{"compound": "SnWO5", "space_group": "Cm", "method": "r²SCAN", "remark": "doubtful", "mean electron mass [electron masses]": 0.73}
{"compound": "CaZnGa2Al", "space_group": "I-4m2", "system": "+3% (001) biaxial strain", "method": "r²SCAN", "remark": "doubtful", "energy relative to the unstrained cell [meV/atom]": 14.40}